Simulation summary

With BEEF-vdW, we obtain for a (11-20) surface slab of LaAg2Zn intermetallic (~11 Å thick, indexed on the ordered crystal's axes) a work function Φ of 3.82 eV.